Simulation summary

We ran harmonic transition-state theory on rev-vdW-DF2 on the surface reaction CH3CCH* → CH3CC* + H* on the Al-terminated γ-TiAl(110) surface (remark: this method missed its lab check on barriers) and found that its log10 of the forward rate constant in s⁻¹ at 200 °C is 9.1, its log10 of the forward rate constant in s⁻¹ at 300 °C is 9.8, its log10 of the forward rate constant in s⁻¹ at 400 °C is 10.3, its log10(k_rev/s⁻¹) at 300 °C, per site at unit coverages is 6.1 and its log10 of the reaction probability per incident gas molecule at 300 °C is 0.0. We ran harmonic transition-state theory on r²SCAN+rVV10//rev-vdW-DF2 on the formation of one Zn adatom and one surface-bound acac ligand from Zn(acac) adsorbed on Rh(111) (acac: acetylacetonate) (remark: the same calculation in rev-vdW-DF2 missed its lab check on barriers; the slab's lower magnetic state isn't used) and found that its log10 of the forward rate constant in s⁻¹ at 200 °C is 7.6, its log10 of the forward rate constant in s⁻¹ at 300 °C is 8.4, its log10 of the forward rate constant in s⁻¹ at 400 °C is 9.0 and its log10(k_rev/s⁻¹) at 300 °C, per site at unit coverages is 9.8. We ran harmonic transition-state theory on optB88-vdW//rev-vdW-DF2 on the reaction Al(iPr-amd)(CH3)2* → Al(CH3)2* + iPr-amd* on Al-terminated θ-CuAl2(001) (iPr-amd: N,N'-diisopropylacetamidinate) (remark: the same calculation in rev-vdW-DF2 missed its lab check on barriers) and found that its log10 of the forward rate constant in s⁻¹ at 200 °C is 11.0, its log10 of the forward rate constant in s⁻¹ at 300 °C is 11.5, its log10 of the forward rate constant in s⁻¹ at 400 °C is 11.9, its log10(k_rev/s⁻¹) at 300 °C, per site at unit coverages is 9.6 and its log10 of the reaction probability per incident gas molecule at 300 °C is -0.6. When the reaction 2 NH2* → NH3* + NH* on N-terminated ε-TaN(10-11) is calculated with harmonic transition-state theory on optB88-vdW//rev-vdW-DF2 (remark: the same calculation in rev-vdW-DF2 missed its lab check on barriers), the log10 of the forward rate constant in s⁻¹ at 200 °C, per site at unit coverages is -0.4, the log10 of the forward rate constant in s⁻¹ at 300 °C, per site at unit coverages is 1.9, the log10 of the forward rate constant in s⁻¹ at 400 °C, per site at unit coverages is 3.5 and the log10(k_rev/s⁻¹) at 300 °C, per site at unit coverages is 6.0. We ran harmonic transition-state theory on rev-vdW-DF2 on the H-transfer step from adsorbed CH2CH to the Ni(111) surface, CH2CH* → CH2C* + H* (remark: this method missed its lab check on barriers) and found that its log10 of the forward rate constant in s⁻¹ at 200 °C is 10.7, its log10 of the forward rate constant in s⁻¹ at 300 °C is 11.2, its log10 of the forward rate constant in s⁻¹ at 400 °C is 11.5 and its log10(k_rev/s⁻¹) at 300 °C, per site at unit coverages is 7.6. When *MoCl4 → *MoCl3 + *Cl on Mo(110) predosed with silicon to 10.7 atoms nm⁻² (in-plane cell area 1.12 nm²) is calculated with harmonic transition-state theory on RPBE//rev-vdW-DF2 (remark: may be too fast, as any rise to the separated fragments isn't counted), the log10 of the forward rate constant in s⁻¹ at 200 °C is 12.8, the log10 of the forward rate constant in s⁻¹ at 300 °C is 12.8, the log10 of the forward rate constant in s⁻¹ at 400 °C is 12.8 and the log10 of the reaction probability per incident gas molecule at 300 °C is 0.0. When the Langmuir–Hinshelwood step H* + Ir(CH3CH(CH2)CH3)(CO)3* → CH3CH(CH3)CH3* + Ir(CO)3* on IrAl(110) (Al/Ir-terminated) is calculated with harmonic transition-state theory on r²SCAN+rVV10//rev-vdW-DF2 (remark: the same calculation in rev-vdW-DF2 missed its lab check on barriers), the log10 of the forward rate constant in s⁻¹ at 200 °C, per site at unit coverages is -0.8, the log10 of the forward rate constant in s⁻¹ at 300 °C, per site at unit coverages is 1.6, the log10 of the forward rate constant in s⁻¹ at 400 °C, per site at unit coverages is 3.3 and the log10(k_rev/s⁻¹) at 300 °C, per site at unit coverages is 1.2. We ran harmonic transition-state theory on r²SCAN+rVV10//rev-vdW-DF2 on the decomposition of chemisorbed or physisorbed CH3 to surface-bound CH2 and H on Al/Ni-terminated NiAl(110) (remark: the same calculation in rev-vdW-DF2 missed its lab check on barriers) and found that its log10 of the forward rate constant in s⁻¹ at 200 °C is 5.0, its log10 of the forward rate constant in s⁻¹ at 300 °C is 6.4, its log10 of the forward rate constant in s⁻¹ at 400 °C is 7.5 and its log10(k_rev/s⁻¹) at 300 °C, per site at unit coverages is 8.4.